Calculated properties

Crystal, Symmetry, Method, Result
P-3m1 SiTe2(0001) on I-42d CdSnP2(101), -, r²SCAN+rVV10, closest atomic contact across the interface 2.46 Å; dipole-induced potential shift at the interface 0.338 eV
TiW, Cmmm, DFT (r2SCAN), bulk modulus B_0 199 GPa